DFT results

r²SCAN, for the best-conducting or the mean polarisation gives In2Mg2Li (space group Cmmm, orthorhombic) a lowest plasmon energy (best-conducting or mean polarization) of 11.53 eV.